Simulation summary

ordered Sr₂Al₀.₅Ga₂.₅ in Amm2 / HSE (remark: doubtful: the cell and its end members may not have kept one structure) / formation energy referenced to the Cmcm phases of Sr₂Ga₃ and Sr₂Al₃ -5.428 meV per atom